{"formula": "native cobalt oxide, modelled as wurtzite CoO(0001) with 5.7 bridging OH/nm²", "case": "reaction MoCl5 → MoCl4* + Cl* at a full inhibitor layer of butanethiol (bound by BuSH + OH* → C4H9S* + H2O; 5.7 per nm²), 1.40 nm² cell", "xc": "rev-vdW-DF2//r2SCAN+rVV10", "remark": "not checked against measurements; a higher saddle may lie on the way; a surface atom is drawn up, over an unknown barrier; from a constrained structure, not a true saddle; its electronic state is in doubt; the top may be a constrained point on the way into the layer; this method nearly closes the oxide's gap", "ΔE_TS (vs. separated reactants) [eV]": 1.47, "TS energy on the inhibited surface relative to that on the uninhibited surface, each at its best site [eV]": 5.20}